Simulation summary

| compound | space group | case | theory | result |
|---|---|---|---|---|
| Ag5CuSn2 | Pmm2 | - | PET-MAD-S 1.6 (machine-learned potential) | lowest zone-center optical phonon frequency (negative if imaginary) 47.13 1/cm |
| Li7Sn2 | Cmmm | +1.5% uniaxial strain along [010] | r2SCAN meta-GGA | density of states within about 0.4 eV of the Fermi energy 0.141 states/eV per atom |
| GaAl2N3 | P3m1 | - | GGA-PBE | cell volume per atom 11.0 Å³ per atom |
| Hf3WCN3 | P4mm | - | r2SCAN meta-GGA | ρ_calc 14.08 g/cm^3; avg. NN distance r_NN 2.181 Å; unit-cell parameter a 3.182 Å; c 9.012 Å; mean W-site bond distance (CN = 6) 2.260 Å |